Crystal & Symmetry & System & Functional & Remark & Result \\
\hline
orthorhombic CaAu5Ge2 & #71 & - & HSE06 & - & electronic density of states near the Fermi level (within about 0.4 eV) 0.270 states/eV per atom \\
MgFe4Sn6 & I-42m & - & optB88-vdW & - & electronic density of states near the Fermi level (within about 0.4 eV) 0.780 states/eV per atom; spin polarization P close to the Fermi level -31.43 %; largest local spin magnetic moment μ_spin 1.812 Bohr magnetons \\
monoclinic Fe2Pt2Pd5(010) surface & #12 & 5.7 Å film & HISS & doubtful: the cells may be in different spin or electronic states, so their differences needn't come from the stated change & vacuum work function 4.89 eV \\
CaGaI3 & C2/m & - & TASK & doubtful & average electron effective mass 0.63 m_e \\